Computed values

[r2SCAN meta-GGA] Cr segregated at the Σ3 (112)[1-10] symmetric tilt grain boundary in fcc Rh, one solute per 0.71 nm² of GB, occupying the Rh site that is most compressed (remark: this method missed its lab check): segregation energy relative to a substitutional site in bulk Rh (negative = favorable segregation) = 0.06 eV